crystal; symmetry; system; method; remark; IP [eV]; lab value
TlSe-type InTlTe2; I4/mcm; (101) surface, 8.1 Å film; PBEsol; doubtful: the cells may differ in a second way, such as a distortion that only some of them made, so their differences needn't come from the stated change; 4.50; -
stishovite (SiO2); -; (001) face, film thickness 6.7 Å; PBEsol+D3; -; 6.70; SiO2 (amorphous): ionisation energy 9.4 eV
Ge1 Hf1 O7 Sc2(010) surface; No. 8; film thickness 4.4 Å; HSEsol; -; 6.87; -
Al4 Ga1 Sb5(010) surface; No. 44; film thickness 10.9 Å; AM05; -; 4.58; -
3R-MoSe2; -; freestanding sheet, 1-layer-thick film; optB86b-vdW; -; 5.48; -
Al1 Cu2 In1 O4(11-20) surface; No. 164; film thickness 6.1 Å; PBEsol; -; 4.72; -
S2 Sb2 Sn1 Te2; No. 160; freestanding sheet, N = 2 layers; rev-vdW-DF2; doubtful; 4.47; -
S10 Sn3 Ti2; No. 12; freestanding sheet, 1-layer-thick film; vdW-DF-cx; -; 6.45; -
Ge2 Sb2 Se5(010) surface; No. 8; film thickness 11.2 Å; PBEsol; -; 4.49; -
Hf1 O4 Zr1(010) surface; No. 59; film thickness 7.1 Å; r2SCAN; -; 6.14; -
Ga2 S1 Se1; -; freestanding sheet; HSE06; doubtful; 6.50; -
Ge1 O4 Si1(010) surface; No. 9; film thickness 4.4 Å; PBE; -; 8.28; -